Computed values

transition-state theory on HSE06-D3(BJ)//r²SCAN+rVV10 gives HfCl4 adsorbed on a full inhibitor layer of butanethiol (bound by BuSH → C4H9S* + H*; 0.7 per nm²) on dried amorphous SiO2, with strained, exposed Si and 1.4 free OH per nm² (1.45 nm² cell) (remark: not checked against measurements; one patch of a glass that a learned potential made; the slab has a lower form; with estimated vibrations) an activation energy of non-dissociative desorption at 250 °C (Arrhenius) of 1.13 eV, a log10 k_des (k_des in s⁻¹) for desorption of the intact molecule at 150 °C of 4.2, a log10 k_des (k_des in s⁻¹) for desorption of the intact molecule at 250 °C of 6.8 and a log10 k_des (k_des in s⁻¹) for desorption of the intact molecule at 350 °C of 8.6.